PBEsol gives Nb2AsP (Pc) (+3.6% shear strain between [100] and [010]) a lowest Γ-point phonon frequency excluding acoustic modes (imaginary reported as negative) of 136.8 cm-1.